Simulation summary

With DFT-HSE06, we obtain for a Si vacancy (VSi) in ScSiTe$_{3}$ (P-31m) (remark: further charges may be stable) a (2+/1+) level relative to the valence band maximum of 0.38 eV, a (2+/1+) level's depth below the conduction band minimum of 0.86 eV, a (1+/0) level relative to the valence band maximum of 0.48 eV, a (1+/0) level's depth below the conduction band minimum of 0.76 eV, a (0/1−) level relative to the valence band maximum of 0.73 eV and a (0/1−) level's depth below the conduction band minimum of 0.51 eV.

With DFT-r2SCAN, we obtain for a (100) slab of CaMg$_{2}$Ga (Cmcm) (CaMg$_{2}$Ga-terminated, with CaMg$_{2}$Ga beneath) a γ$_{surf}$ of 0.93 J/m².

Calculations on a (100) slab of SrCoZn$_{2}$Ga (P4/mmm) (CoZnGa-terminated, with SrZn beneath) with DFT-r2SCAN yield an E$_{vac}$ − E$_{F}$ of 4.64 eV.

With r2SCAN+rVV10, we obtain for a randomly substituted solid solution of Pb$_{x}$Hg$_{1-x}$Te (x = 0.867) (Fm-3m) an average volume per atom of 33.7 Å³ per atom.